Formula	Case	Functional	Calculated smallest direct gap [eV]
MoSe2	sheet, two layers, parallel, Se over Mo	r2SCAN+rVV10	1.585